Calculated properties

| formula | space group | method | computed band gap [eV] |
|---|---|---|---|
| Fr3Cu3Sb2 | R-3m, #166 | DD-r2SCANH | 2.20 |